DFT results

PBE predicts that a (110) slab of TaV4 [#12] (12.2 Å thick) has a WF of 4.22 eV. PET-OMat-S (machine-learned potential) gives ordered Zn0.5Cd0.5Te [#115] an average volume per atom of 32.8 Å3/atom. r2SCAN predicts that the (001) surface of CaBi2 [Cmcm] (9.0 Å film) has a WF of 3.72 eV. PBEsol gives the (010) surface of WMoSi4 [P21/m] (4.5 Å film) a surface energy per unit area of 2.44 J/m^2. PBE gives a (11-20) slab of Sn2GeSeTe2 [#156] (6.5 Å thick) an EA of 4.15 eV. r2SCAN gives a neutral native O interstitial in ordered Ba0.5Sr0.5TiO3 [#6] (30-atom supercell, referenced to the pure elements) (remark: doubtful: it includes the strain energy of another functional's geometry) a formation energy of 1.90 eV. RPBE predicts that a (001) slab of AuGa (approx. thickness 13 Å, Zn instead of the outermost Ga) has an average DOS within approximately ±0.2 eV of the Fermi level of 0.342 states/eV per atom. r2SCAN predicts that a sheet of HfZrS3Te [Cm] (5 layers) (remark: doubtful: the gap is so narrow that the bands may be crossed or inverted) has a theoretical bandgap of 0.05 eV. r2SCAN predicts that Ge3Sb2Se2STe3 [Cm] has an electron band mass of 0.15 m0. PBE+D3 gives Ga substituting for Hg (next to 3 Se and 1 Te) in Hg2SeTe [R3m] (1 in 14) (remark: doubtful: it includes the strain energy of another functional's geometry) a substitution energy E_sub of -0.51 eV. PBEsol gives PdPt3 [#221] (remark: doubtful) an average DOS within approximately ±0.4 eV of the Fermi level of 1.497 states/eV per atom and a mixing enthalpy (reference states: Pd and Pt, both in space group Fm-3m) of -24.95 meV atom⁻¹. HSE06@PBE predicts that a (010) slab of Cd2ZnS2Se [#44] (18.2 Å thick) has an E_vac − E_VBM of 6.38 eV.